interface of Ga0.8125In0.1875N with GaN, coherently strained to (0001)-oriented GaN by HSE06+SOC (remark: this method failed a lab check: barrier for holes) → VBO (Ga0.8125In0.1875N relative to GaN) 0.195 eV
interface of In0.125Al0.1875Ga0.6875N with In0.1875Al0.0625Ga0.75N, coherently strained to (0001)-oriented ZnO by HSE06+SOC (remark: this method failed a lab check: barrier for holes) → VBO (In0.125Al0.1875Ga0.6875N relative to In0.1875Al0.0625Ga0.75N) -0.145 eV